Li3LuI6 [C2] was studied in r2SCAN shifted to the HSE06 gap + spin-orbit coupling, where its refractive index at 589 nm (nearly perpendicular to the ab plane) equals 2.10, its refractive index at 589 nm (at 9° from a) equals 2.11 and its refractive index at 589 nm (along b) equals 2.11.
Within r2SCAN shifted to the HSE06 gap + spin-orbit coupling, Pb$_{3}$Cs$_{2}$ [C2/c] is found to have a refractive index at 589 nm (nearly perpendicular to the ab plane) of 2.79, a refractive index at 589 nm (at 8° from a) of 3.19 and a refractive index at 589 nm (along b) of 3.63.
Within r2SCAN+rVV10 shifted to the HSE06 gap, C$_{6}$H$_{18}$AsCl$_{2}$NSi$_{2}$ [P$\bar{1}$] is found to have a refractive index at 589 nm (at 38° from a) of 1.64, a refractive index at 589 nm (at 50° from b) of 1.71 and a refractive index at 589 nm (at 46° from b) of 1.72.
Within r2SCAN shifted to the HSE06 gap, HfCu$_{2}$Bi$_{2}$O$_{4}$S$_{2}$ [I4/mmm] is found to have a refractive index at 589 nm (across c) of 3.26 and a refractive index at 589 nm (along c) of 3.23.
LuAsP$_{4}$ [P2$_{1}$/m] was studied in r2SCAN shifted to the HSE06 gap, where its refractive index at 589 nm (at 6° from c) equals 3.68, its refractive index at 589 nm (along b) equals 4.07 and its refractive index at 589 nm (nearly perpendicular to the bc plane) equals 4.29.
Within r2SCAN+U+rVV10 shifted to the HSE06 gap, Cl8LiMn2Rb3 [P-3m1] is found to have a refractive index at 589 nm (across c) of 1.65 and a refractive index at 589 nm (along c) of 1.68.
Measurements on MoO3 (Pnma) find a refractive index of 2.3. alpha-molybdic oxide [Pnma] was studied in r2SCAN+rVV10 shifted to the HSE06 gap, where its refractive index at 589 nm (along a) equals 2.40, its refractive index at 589 nm (along b) equals 2.36 and its refractive index at 589 nm (along c) equals 2.47.
CaBa$_{2}$Cl$_{6}$ [Immm] was studied in r2SCAN+rVV10 shifted to the HSE06 gap, where its refractive index at 589 nm (along a) equals 1.73, its refractive index at 589 nm (along b) equals 1.74 and its refractive index at 589 nm (along c) equals 1.74.